Computed values

We ran DFT-PBEsol on La₄N₃ (Pm3̄m) and found that its energy of formation is -1.18 eV per atom.